Calculated properties

When Al on Zr's site near the interface of amorphous ZrO2 on amorphous Al2O3 (1.3 Å into the amorphous ZrO2 from interface 1, at a site bonded to 7 O) is calculated with hybrid DFT (HSE06) (remark: one site in one model), the total spin magnetic moment (q = -1) is 0.00 μB, the shortest bond length of the Al atom, to O, charge state -1 is 1.745 Å and the IAO-based partial atomic charge on Al at total charge -1 is 1.30 e. When Si-site C complexed with F in the vicinity of the interface between SiO2 and basal-plane 4H-SiC (0.8 Å into the 4H-SiC from interface 1, the Si face, (0001), of 4H-SiC against SiO2) is calculated with hybrid DFT (HSE06) (remark: one site in one model), the total spin magnetic moment (q = +1) is 0.00 μB. We ran rev-vdW-DF2 on r²SCAN+rVV10 geometries on one F atom on unsupported pristine single-layer graphene (where it lands) (remark: the spin state depends on the k-mesh) and found that its net magnetic moment is 0.00 μB. When an O vacancy with added 2 F near the interface of monoclinic HfO2(001) on amorphous SiO2 (2.5 Å into the monoclinic HfO2 from interface 1) is calculated with hybrid DFT (HSE06) (remark: one site in one model), the total spin magnetic moment (q = +2) is 0.00 μB.